Computed values

r2SCAN+rVV10 predicts that a surface Pt atom (bonded to 9 Pt, and to Cl of the adsorbate; 0.1 Å above the adsorbate-free surface's top heavy atom; one of 2 alike) beside intact adsorbed HfCl4 on bare Pt(111) (coverage 0.94 per nm²) has a minimum Pt–Pt bond length of 2.77 Å, a d_max(Pt–Pt) of 2.85 Å and a bond length between surface Pt and adsorbate Cl of 2.42 Å.